MgInAlSe4 in I-4 by r²SCAN (remark: signs depend on the cell's orientation) → second harmonic generation (SHG) coefficient d14 18.1 pm/V, second harmonic generation (SHG) coefficient d31 1.56 pm/V